Computed values

| formula | system | theory | calculated band-gap energy [eV] |
|---|---|---|---|
| Ge1 Se1 | two-dimensional structure, ε_biax = +3% in plane | GGA-PBE | 1.35 |